Computed values

compound, space group, case, functional, result
trigonal MgZr2CF4, P-3m1, "wavelength: 1550, thickness: 10", GGA-PBEsol, least plasma energy over polarisations 0.00 eV; width of the clear window above the lowest plasmon 0.13 eV; reflectance at 1550 nm 67 %; plasmonic quality −ε1/ε2 at 1550 nm 2.77; lightness L* 70; redness a* 9
orthorhombic NaMo2S4, Pnnm, -, r²SCAN, least plasma energy over polarisations 0.90 eV; share of sunlight that a flat surface absorbs 69 %; plasmonic quality −ε1/ε2 at 633 nm 0.00; reflectance at 633 nm 29 %; transmittance of daylight through a film 10 nm thick 52 %; contrast of the reflectance between polarisations at 633 nm 17 points
hexagonal KGaAs, P-6m2, -, r²SCAN, least plasma energy over polarisations 2.46 eV; share of sunlight that a flat surface absorbs 54 %; plasmonic quality −ε1/ε2 at 555 nm 0.00; reflectance at 555 nm 16 %; transmittance of daylight through a film 10 nm thick 62 %; contrast of the reflectance between polarisations at 555 nm 15 points
YZr3S6, C2/m, -, r²SCAN, least plasma energy over polarisations 2.39 eV; share of sunlight that a flat surface absorbs 60 %; transmittance of daylight through a film 200 nm thick 12 %
Zr2Cu, I4/mmm, "wavelength: 633, thickness: 10", GGA-PBE, least plasma energy over polarisations 3.59 eV; energy of the lowest plasmon 14.56 eV; reflectance at 633 nm 58 %; plasmonic quality −ε1/ε2 at 633 nm 0.00; lightness L* 84; redness a* -6
cubic Ta3N4, Pm-3m, -, r²SCAN, least plasma energy over polarisations 7.78 eV; share of sunlight that a flat surface absorbs 31 %; share of daylight that a film 20 nm thick passes 54 %
CaOsB, P4/nmm, "wavelength: 1000, thickness: 10", r²SCAN, least plasma energy over polarisations 2.11 eV; ratio of the second-greatest to the greatest of the three principal plasma energies 1; reflectance at 1000 nm 68 %; plasmonic quality −ε1/ε2 at 1000 nm 1.37; lightness L* 51; redness a* 3
SrCaPd2P2, P-6m2, -, r²SCAN, least plasma energy over polarisations 2.03 eV; share of sunlight that a flat surface absorbs 49 %; plasmonic quality −ε1/ε2 at 800 nm 1.63; reflectance at 800 nm 62 %; transmittance of daylight through a film 10 nm thick 55 %; contrast of the reflectance between polarisations at 800 nm 62 points